First-principles data

At the r²SCAN level, an In atom (bonded to 5 O; to 6 O without the defect; 2.94 Å from the defect) at an O vacancy holding one H (charge -1; as H on metal; the missing O was bonded to 2 In and 2 Ga; nearest metals Ga at 1.6 Å, Ga at 1.7 Å, In at 2.5 Å, In at 2.9 Å and In at 3.5 Å) in a-InGaZnO (In:Ga:Zn = 3:2:1) (remark: such values missed their lab check, which had only other elements; a learned potential made the glass; metals trap two of the electrons, and in HSE06 such forms are almost never as stable as charge +1; includes a lasting rearrangement of the glass; the sign means little, as η is near 1) shows a ¹¹⁵In NMR quadrupolar coupling parameter C_Q of -217 MHz and an asymmetry parameter η of the electric field gradient tensor of 0.97. At the r²SCAN level, an In atom (bonded to 6 O at 2.20 to 2.34 Å) in a-InGaZnO (In:Ga:Zn = 2:3:1) (defect-free, quenched sample 7) (remark: such values missed their lab check, which had only other elements; a learned potential made the glass; the sign means little, as η is near 1) shows a ¹¹⁵In NMR quadrupolar coupling parameter C_Q of -152 MHz and an asymmetry parameter η of the electric field gradient tensor of 0.98.